Calculated properties

[r²SCAN+rVV10] C₄S₃Cl₄ (P-1, No. 2): mean C Bader volume = 9.4 Å³, mean S Bader volume = 22.6 Å³, mean Cl Bader volume = 29.3 Å³
[r2SCAN] Ti₄InGe₇ (I-4m2, No. 119): mean Ti Bader volume = 11.0 Å³, mean In Bader volume = 18.2 Å³, mean Ge Bader volume = 19.5 Å³
[r2SCAN] Sr₂CuAu₄Al₃ (P-4m2, No. 115): mean Sr Bader volume = 18.7 Å³, mean Cu Bader volume = 15.8 Å³, mean Au Bader volume = 31.9 Å³, mean Al Bader volume = 9.9 Å³
[r2SCAN] Na₂BaV₂O₇ (R32, No. 155): mean Na Bader volume = 9.8 Å³, mean Ba Bader volume = 26.9 Å³, mean V Bader volume = 7.9 Å³, mean O Bader volume = 20.8 Å³
[r²SCAN+rVV10] Sr₈Sb₅At (I-4, No. 82): mean Sr Bader volume = 21.7 Å³, mean Sb Bader volume = 55.2 Å³, mean At Bader volume = 52.6 Å³
[r²SCAN+rVV10] (NH4)2MoS4 (Pnma): mean N Bader volume = 15.2 Å³, mean H Bader volume = 2.9 Å³, mean Mo Bader volume = 14.5 Å³, mean S Bader volume = 32.9 Å³
[r²SCAN+rVV10] NiAuBi₃ (P2₁/m, No. 11): mean Ni Bader volume = 13.4 Å³, mean Au Bader volume = 26.4 Å³, mean Bi Bader volume = 27.4 Å³
[r2SCAN] SrCaAu2 (Amm2): mean Sr Bader volume = 20.0 Å³, mean Ca Bader volume = 15.7 Å³, mean Au Bader volume = 37.0 Å³
[r2SCAN] Cs₂Tl₃Pb (C2/c, No. 15): mean Cs Bader volume = 44.8 Å³, mean Tl Bader volume = 43.3 Å³, mean Pb Bader volume = 44.8 Å³
[r2SCAN] Ta2NbPt3 (Pmma): mean Ta Bader volume = 13.5 Å³, mean Nb Bader volume = 13.0 Å³, mean Pt Bader volume = 19.0 Å³
[r2SCAN] yttrium orthovanadate (Cmcm, No. 63): mean Y Bader volume = 12.8 Å³, mean V Bader volume = 7.6 Å³, mean O Bader volume = 17.1 Å³
[r2SCAN] Ni2PtSe4 (P-1): mean Ni Bader volume = 11.8 Å³, mean Pt Bader volume = 18.4 Å³, mean Se Bader volume = 21.5 Å³
[r²SCAN+U+rVV10] Fe₂GaCl₈ (Cm, No. 8): mean Fe Bader volume = 12.2 Å³, mean Ga Bader volume = 9.2 Å³, mean Cl Bader volume = 30.5 Å³
[r²SCAN+rVV10] K₂ZrI₂Cl₄ (I4/mmm, No. 139): mean K Bader volume = 23.9 Å³, mean Zr Bader volume = 12.2 Å³, mean I Bader volume = 47.7 Å³, mean Cl Bader volume = 33.8 Å³
[r2SCAN] TiAu6Al (C2/m): mean Ti Bader volume = 10.1 Å³, mean Au Bader volume = 19.4 Å³, mean Al Bader volume = 7.9 Å³
[r2SCAN] Hf₂Ir₃Pt₃ (Pmmm, No. 47): mean Hf Bader volume = 11.1 Å³, mean Ir Bader volume = 17.1 Å³, mean Pt Bader volume = 17.2 Å³
[r²SCAN+rVV10] BSeF (R3m, No. 160): mean B Bader volume = 4.7 Å³, mean Se Bader volume = 26.1 Å³, mean F Bader volume = 16.7 Å³
[r2SCAN] Ti₃Co₂Rh (P4/mmm, No. 123): mean Ti Bader volume = 9.8 Å³, mean Co Bader volume = 16.8 Å³, mean Rh Bader volume = 20.0 Å³
[r2SCAN] Mg₂Rh₁₂P₇ (P-6, No. 174): mean Mg Bader volume = 6.0 Å³, mean Rh Bader volume = 15.6 Å³, mean P Bader volume = 13.5 Å³
[r2SCAN] NbPd2Al3 (P4/mmm): mean Nb Bader volume = 18.8 Å³, mean Pd Bader volume = 21.8 Å³, mean Al Bader volume = 9.2 Å³
[r2SCAN] Ca₂ZnN₂ (I4/mmm, No. 139): mean Ca Bader volume = 12.8 Å³, mean Zn Bader volume = 18.9 Å³, mean N Bader volume = 17.6 Å³
[r²SCAN+rVV10] MgCdTe2 (Pmc21): mean Mg Bader volume = 7.6 Å³, mean Cd Bader volume = 24.3 Å³, mean Te Bader volume = 52.0 Å³
[r2SCAN] ZrTa (P4/nmm, No. 129): mean Zr Bader volume = 19.5 Å³, mean Ta Bader volume = 21.6 Å³
[r2SCAN] Sc₄Rh₇Ge₆ (Im-3m, No. 229): mean Sc Bader volume = 10.4 Å³, mean Rh Bader volume = 18.1 Å³, mean Ge Bader volume = 16.6 Å³